Calculated properties

With r2SCAN+DMFT at 600 K with a fixed double counting, paramagnetic, we obtain for cubic InPdCoZr [F-43m] (double counting: fixed, bands: r2scan, kelvin: 600) a band gap of the paramagnetic state from DMFT of 0.0 eV.
With r2SCAN+U, we obtain for monoclinic SrMnC2O6 [P2_1/c] a density of 3.57 g/cm^3 and a formation energy ΔE_cp relative to the most competing phases of 48 meV atom⁻¹.
Calculations on rhombohedral WIn3O6 [R-3] with r2SCAN+U yield a modulus of rigidity (G) of 59 GPa and a modulus of elasticity in tension of 161 GPa.
Calculations on orthorhombic MoSc3N5 [Pnma] with r²SCAN yield a magnetization M of 0.0 μB per atom.
Calculations on trigonal WSb2Se5 [P3] with r2SCAN+rVV10 yield a computed minimum direct energy gap of 0.49 eV.
With a test of r2SCAN+U's magnetic order (no splitting calculated), we obtain for triclinic Ti2Fe3SiO10 [P1] (remark: not an altermagnet) an average altermagnetic spin splitting (HSE06) of 0.000 eV.
With r²SCAN, we obtain for Ba2LaBiNi2Ru2O12 [R-3] a bulk modulus K of 144 GPa.
With r2SCAN+rVV10, we obtain for SrLaPt [Pmmn] an E_form of -0.8 eV/atom.
Calculations on monoclinic WBa2S5 [P2_1/c] with r²SCAN yield a magnetization M of 0.0 μB per atom.
Calculations on orthorhombic Zr2SrO5 [Cmmm] with r²SCAN yield an E_form of -3.6 eV/atom.
With r²SCAN, we obtain for the cubic Ca4LiB3N6 (100) surface [Im-3m] a VBM depth below vacuum of 2.4 eV.
Calculations on Ba3IrO5 [P4bm] with r2SCAN+rVV10 yield an E_form of -2.3 eV/atom.
With r²SCAN, we obtain for ScGa4N5 [Pmn21] a density of 5.67 g/cm^3, a formation energy ΔE_cp relative to the most competing phases of 61 meV atom⁻¹ and a cohesive energy per atom of 4.83 eV/atom.
Calculations on Sc3GaO4 [R-3] with r²SCAN yield a mean atomic volume of 13 Å³/atom.
Calculations on tetragonal Be19Rh40Si21 [P4/mmm] with r²SCAN yield a bulk modulus K of 253 GPa.
Calculations on L12 TiPd3 [Pm-3m] with r²SCAN yield a magnetization M of 0.0 μB per atom.